Computed values

r²SCANh gives CsRbK2O4 (C2) (remark: doubtful: it includes the strain energy of another functional's geometry) an energy of mixing from CsKO2 and RbKO2 in the C2/c structure of 2.245 meV/atom.